Simulation summary

KAuTe2 (P4/mbm); PET-OMAD-S (machine-learned potential); average volume per atom: 32.0 Å³/atom
Ba2SrB2O6 (#12); SevenNet-l3i5+D3(BJ) (machine-learned potential); average volume per atom: 14.9 Å³/atom